Computed values

When mobile electrons in CaF8In2 (C2/m) is calculated with r²SCAN + SOC, the S at carrier concentration 1e+18 cm⁻³ and T = 900 K is -568 μV K⁻¹, the S at carrier concentration 1e+19 cm⁻³ and T = 900 K is -371 μV K⁻¹ and the S at carrier concentration 1e+20 cm⁻³ and T = 900 K is -184 μV K⁻¹.
When free holes in AsGa4Sb3 (I-42m) is calculated with r²SCAN + SOC (remark: The undoped crystal's own electrons and holes change the coefficient by 10 μV/K or more up to 10¹⁸ per cm³ at 600 K and up to 10¹⁹ at 900 K, and the second set's often at heavier doping and lower temperature too. Those values, of which some even have their sign reversed, hang on the gap, and on giving electrons and holes the same relaxation time. r2SCAN usually makes a gap too narrow. HSE06 gives these bands a gap of 0.73 eV), the S at carrier concentration 1e+18 cm⁻³ and T = 900 K is -88 μV K⁻¹, the S at carrier concentration 1e+19 cm⁻³ and T = 900 K is 259 μV K⁻¹, the S at carrier concentration 1e+20 cm⁻³ and T = 900 K is 190 μV K⁻¹ and the S at carrier concentration 1e+21 cm⁻³ and T = 900 K is 80 μV K⁻¹.
When free holes in Bi2Ca2Zn (Cmc21) is calculated with r²SCAN + SOC (remark: The undoped crystal's own electrons and holes change the coefficient by 10 μV/K or more up to 10¹⁹ per cm³ at 300 K, up to 10²⁰ at 600 K and up to 10²⁰ at 900 K, and the second set's often at heavier doping and lower temperature too. Those values, of which some even have their sign reversed, hang on the overlap, and on giving electrons and holes the same relaxation time. r2SCAN can close a real gap. HSE06 gives these bands no gap), the S at carrier concentration 1e+18 cm⁻³ and T = 900 K is -20 μV K⁻¹, the S at carrier concentration 1e+19 cm⁻³ and T = 900 K is -13 μV K⁻¹, the S at carrier concentration 1e+20 cm⁻³ and T = 900 K is 50 μV K⁻¹ and the S at carrier concentration 1e+21 cm⁻³ and T = 900 K is 46 μV K⁻¹.
When free holes in CeNa8O18Si6 (R-3m) is calculated with r²SCAN + SOC (remark: The holes are so heavy that they may hop rather than move in bands, which the calculation assumes), the S at carrier concentration 1e+18 cm⁻³ and T = 900 K is 851 μV K⁻¹, the S at carrier concentration 1e+19 cm⁻³ and T = 900 K is 653 μV K⁻¹, the S at carrier concentration 1e+20 cm⁻³ and T = 900 K is 454 μV K⁻¹ and the S at carrier concentration 1e+21 cm⁻³ and T = 900 K is 256 μV K⁻¹.
When mobile electrons in ilmenite-type GeO3Zn (R-3) is calculated with HSE06 + SOC, the S at carrier concentration 1e+18 cm⁻³ and T = 900 K is -468 μV K⁻¹, the S at carrier concentration 1e+19 cm⁻³ and T = 900 K is -274 μV K⁻¹ and the S at carrier concentration 1e+20 cm⁻³ and T = 900 K is -107 μV K⁻¹.
We ran r²SCAN + SOC on holes in SrHfV2O8 (C2/m) and found that its S at carrier concentration 1e+18 cm⁻³ and T = 900 K is 788 μV K⁻¹, its S at carrier concentration 1e+19 cm⁻³ and T = 900 K is 590 μV K⁻¹, its S at carrier concentration 1e+20 cm⁻³ and T = 900 K is 392 μV K⁻¹ and its S at carrier concentration 1e+21 cm⁻³ and T = 900 K is 201 μV K⁻¹.
We ran HSE06 + SOC on mobile electrons in PSe4Y (P-1) and found that its S at carrier concentration 1e+18 cm⁻³ and T = 900 K is -666 μV K⁻¹, its S at carrier concentration 1e+19 cm⁻³ and T = 900 K is -468 μV K⁻¹, its S at carrier concentration 1e+20 cm⁻³ and T = 900 K is -273 μV K⁻¹ and its S at carrier concentration 1e+21 cm⁻³ and T = 900 K is -104 μV K⁻¹.
When electrons in AgCd2GaSe4 (I-42m) is calculated with r²SCAN + SOC, the S at carrier concentration 1e+18 cm⁻³ and T = 900 K is -351 μV K⁻¹ and the S at carrier concentration 1e+19 cm⁻³ and T = 900 K is -174 μV K⁻¹.
We ran r²SCAN + SOC on mobile electrons in CaO4Sr3 (Pm-3m) and found that its S at carrier concentration 1e+18 cm⁻³ and T = 900 K is -666 μV K⁻¹, its S at carrier concentration 1e+19 cm⁻³ and T = 900 K is -468 μV K⁻¹, its S at carrier concentration 1e+20 cm⁻³ and T = 900 K is -273 μV K⁻¹ and its S at carrier concentration 1e+21 cm⁻³ and T = 900 K is -105 μV K⁻¹.
We ran HSE06 + SOC on mobile electrons in augelite Al2H3O7P and found that its S at carrier concentration 1e+18 cm⁻³ and T = 900 K is -543 μV K⁻¹, its S at carrier concentration 1e+19 cm⁻³ and T = 900 K is -346 μV K⁻¹ and its S at carrier concentration 1e+20 cm⁻³ and T = 900 K is -163 μV K⁻¹.
When electrons in Ti3Sn2O10 (Cmm2) is calculated with HSE06 + SOC, the S at carrier concentration 1e+18 cm⁻³ and T = 900 K is -666 μV K⁻¹, the S at carrier concentration 1e+19 cm⁻³ and T = 900 K is -468 μV K⁻¹, the S at carrier concentration 1e+20 cm⁻³ and T = 900 K is -276 μV K⁻¹ and the S at carrier concentration 1e+21 cm⁻³ and T = 900 K is -122 μV K⁻¹.
We ran r²SCAN + SOC on mobile electrons in In2S3Si (P-1) (remark: The undoped crystal's own electrons and holes change the coefficient by 10 μV/K or more up to 10¹⁸ per cm³ at 900 K, and the second set's often at heavier doping and lower temperature too. Those values hang on the gap, and on giving electrons and holes the same relaxation time. r2SCAN usually makes a gap too narrow. HSE06 gives these bands a gap of 1.02 eV) and found that its S at carrier concentration 1e+18 cm⁻³ and T = 900 K is -327 μV K⁻¹, its S at carrier concentration 1e+19 cm⁻³ and T = 900 K is -446 μV K⁻¹, its S at carrier concentration 1e+20 cm⁻³ and T = 900 K is -260 μV K⁻¹ and its S at carrier concentration 1e+21 cm⁻³ and T = 900 K is -99 μV K⁻¹.
We ran HSE06 + SOC on mobile electrons in Ba2CaSnTe4 (P2/m) and found that its S at carrier concentration 1e+18 cm⁻³ and T = 900 K is -646 μV K⁻¹, its S at carrier concentration 1e+19 cm⁻³ and T = 900 K is -449 μV K⁻¹, its S at carrier concentration 1e+20 cm⁻³ and T = 900 K is -257 μV K⁻¹ and its S at carrier concentration 1e+21 cm⁻³ and T = 900 K is -101 μV K⁻¹.
When electrons in Ca4(CN2)N2 (Pnma) is calculated with r²SCAN + SOC, the S at carrier concentration 1e+18 cm⁻³ and T = 900 K is -572 μV K⁻¹, the S at carrier concentration 1e+19 cm⁻³ and T = 900 K is -375 μV K⁻¹, the S at carrier concentration 1e+20 cm⁻³ and T = 900 K is -188 μV K⁻¹ and the S at carrier concentration 1e+21 cm⁻³ and T = 900 K is -66 μV K⁻¹.
We ran r²SCAN + SOC on free holes in As2BaCaO7 (P-1) (remark: The holes are so heavy that they may hop rather than move in bands, which the calculation assumes) and found that its S at carrier concentration 1e+18 cm⁻³ and T = 900 K is 835 μV K⁻¹, its S at carrier concentration 1e+19 cm⁻³ and T = 900 K is 637 μV K⁻¹, its S at carrier concentration 1e+20 cm⁻³ and T = 900 K is 438 μV K⁻¹ and its S at carrier concentration 1e+21 cm⁻³ and T = 900 K is 240 μV K⁻¹.
We ran HSE06 + SOC on electrons in AgPF6 (Fm-3m) and found that its S at carrier concentration 1e+18 cm⁻³ and T = 900 K is -578 μV K⁻¹, its S at carrier concentration 1e+19 cm⁻³ and T = 900 K is -380 μV K⁻¹ and its S at carrier concentration 1e+20 cm⁻³ and T = 900 K is -192 μV K⁻¹.
When free holes in N3PZn2 (Cmc21) is calculated with HSE06 + SOC, the S at carrier concentration 1e+18 cm⁻³ and T = 900 K is 774 μV K⁻¹, the S at carrier concentration 1e+19 cm⁻³ and T = 900 K is 576 μV K⁻¹, the S at carrier concentration 1e+20 cm⁻³ and T = 900 K is 381 μV K⁻¹ and the S at carrier concentration 1e+21 cm⁻³ and T = 900 K is 199 μV K⁻¹.
When mobile electrons in CdCu2GeSe3Te (Cm) is calculated with HSE06 + SOC, the S at carrier concentration 1e+18 cm⁻³ and T = 900 K is -391 μV K⁻¹, the S at carrier concentration 1e+19 cm⁻³ and T = 900 K is -240 μV K⁻¹ and the S at carrier concentration 1e+20 cm⁻³ and T = 900 K is -127 μV K⁻¹.
When mobile electrons in C14H12CdN8S2 (P-1) is calculated with HSE06 + SOC (remark: The electrons are so heavy that they may hop rather than move in bands, which the calculation assumes), the S at carrier concentration 1e+18 cm⁻³ and T = 900 K is -745 μV K⁻¹, the S at carrier concentration 1e+19 cm⁻³ and T = 900 K is -546 μV K⁻¹, the S at carrier concentration 1e+20 cm⁻³ and T = 900 K is -346 μV K⁻¹ and the S at carrier concentration 1e+21 cm⁻³ and T = 900 K is -135 μV K⁻¹.
When electrons in LaSbO4 (P21/c) is calculated with r²SCAN + SOC, the S at carrier concentration 1e+18 cm⁻³ and T = 900 K is -560 μV K⁻¹, the S at carrier concentration 1e+19 cm⁻³ and T = 900 K is -363 μV K⁻¹, the S at carrier concentration 1e+20 cm⁻³ and T = 900 K is -177 μV K⁻¹ and the S at carrier concentration 1e+21 cm⁻³ and T = 900 K is -49 μV K⁻¹.
We ran r²SCAN + SOC on mobile electrons in SnTe4Zn2 (P-42m) (remark: The undoped crystal's own electrons and holes change the coefficient by 10 μV/K or more up to 10¹⁹ per cm³ at 300 K, up to 10¹⁹ at 600 K and up to 10²⁰ at 900 K, and the second set's often at heavier doping and lower temperature too. Those values hang on the gap, and on giving electrons and holes the same relaxation time. r2SCAN usually makes a gap too narrow. HSE06 gives these bands a gap of 0.19 eV) and found that its S at carrier concentration 1e+18 cm⁻³ and T = 900 K is -56 μV K⁻¹, its S at carrier concentration 1e+19 cm⁻³ and T = 900 K is -73 μV K⁻¹ and its S at carrier concentration 1e+20 cm⁻³ and T = 900 K is -120 μV K⁻¹.
We ran r²SCAN + SOC on free holes in CuK2Se4V (Fddd) (remark: The undoped crystal's own electrons and holes change the coefficient by 10 μV/K or more up to 10¹⁸ per cm³ at 900 K, and the second set's often at heavier doping and lower temperature too. Those values hang on the gap, and on giving electrons and holes the same relaxation time. r2SCAN usually makes a gap too narrow. HSE06 gives these bands a gap of 1.89 eV) and found that its S at carrier concentration 1e+18 cm⁻³ and T = 900 K is 589 μV K⁻¹, its S at carrier concentration 1e+19 cm⁻³ and T = 900 K is 564 μV K⁻¹, its S at carrier concentration 1e+20 cm⁻³ and T = 900 K is 369 μV K⁻¹ and its S at carrier concentration 1e+21 cm⁻³ and T = 900 K is 179 μV K⁻¹.
When free holes in BeGeP2 (I-42d) is calculated with r²SCAN + SOC (remark: The undoped crystal's own electrons and holes change the coefficient by 10 μV/K or more up to 10¹⁸ per cm³ at 900 K, and the second set's often at heavier doping and lower temperature too. Those values hang on the gap, and on giving electrons and holes the same relaxation time. r2SCAN usually makes a gap too narrow. HSE06 gives these bands a gap of 1.58 eV), the S at carrier concentration 1e+18 cm⁻³ and T = 900 K is 658 μV K⁻¹, the S at carrier concentration 1e+19 cm⁻³ and T = 900 K is 470 μV K⁻¹, the S at carrier concentration 1e+20 cm⁻³ and T = 900 K is 277 μV K⁻¹ and the S at carrier concentration 1e+21 cm⁻³ and T = 900 K is 108 μV K⁻¹.
When holes in AgAlTe2 (I-42d) is calculated with HSE06 + SOC, the S at carrier concentration 1e+18 cm⁻³ and T = 900 K is 633 μV K⁻¹, the S at carrier concentration 1e+19 cm⁻³ and T = 900 K is 436 μV K⁻¹, the S at carrier concentration 1e+20 cm⁻³ and T = 900 K is 251 μV K⁻¹ and the S at carrier concentration 1e+21 cm⁻³ and T = 900 K is 103 μV K⁻¹.